DFT results

PET-OMAD-S (machine-learned potential) predicts that the (010) face of TiMoCo [No. 46] (film thickness 8.8 Å) has an E_surf of 2.69 J/m2.
PET-OMat-S (machine-learned potential) gives the (100) face of PbSnSe2 [No. 129] (film thickness 6.5 Å) an E_surf of 0.38 J/m2.
LDA predicts that the (100) face of Zr2O2STe [No. 4] (film thickness 11.6 Å) has an E_surf of 1.08 J/m2.
revPBE predicts that the (100) face of IrCoNiSi6 [No. 107] (film thickness 7.7 Å) (remark: doubtful: it includes the strain energy of another functional's geometry) has an E_surf of 1.32 J/m2.
PBEsol gives the (100) face of stishovite (SiO2) (film thickness 6.3 Å) an E_surf of 1.34 J/m2. Experimentally, SiO2 (amorphous) has a mean surface energy of 0.26 J/m² (296 K, total surface energy (enthalpy), heat of solution).
PBE gives the (11-20) face of CdInAlO4 [No. 160] (film thickness 8.4 Å) an E_surf of 0.76 J/m2.
PBE+D3 gives the (110) face of zircon-type LuPO4 (film thickness 7.2 Å) (remark: doubtful: it includes the strain energy of another functional's geometry) an E_surf of 1.27 J/m2.
PET-OMat-S (machine-learned potential) predicts that the (110) face of chalcopyrite ZnGeAs2 (film thickness 10.2 Å) has an E_surf of 0.56 J/m2.
r2SCAN gives the (111) face of L12-ordered CuAu3 (film thickness 4.6 Å) (remark: doubtful: it includes the strain energy of another functional's geometry) an E_surf of 0.83 J/m2.
PBE predicts that the (010) surface of CsInTe3 [P21/c] (19.9 Å film) (remark: doubtful: it includes the strain energy of another functional's geometry) has an E_surf of 0.06 J/m2.
PET-OMat-S (machine-learned potential) gives the (11-20) face of NiSnSb2 [No. 160] (film thickness 8.3 Å) an E_surf of 0.11 J/m2.
PBE predicts that the (100) face of TiSi [No. 65] (film thickness 3.6 Å) (remark: doubtful: it includes the strain energy of another functional's geometry) has an E_surf of 1.56 J/m2.
PBEsol gives the (001) face of HfTiSi4 [No. 12] (film thickness 12.8 Å) an E_surf of 1.72 J/m2.
PET-OMAD-S (machine-learned potential) gives the (010) face of TiVSi4 [No. 38] (film thickness 8.7 Å) an E_surf of 2.00 J/m2.
PBE gives the (110) face of MgLaHg2 [No. 225] (film thickness 7.9 Å) an E_surf of 0.73 J/m2.
PBE predicts that the (10-10) surface of C14 Be2V [P63/mmc] (7.5 Å film) (remark: doubtful: it includes the strain energy of another functional's geometry) has an E_surf of 3.21 J/m2.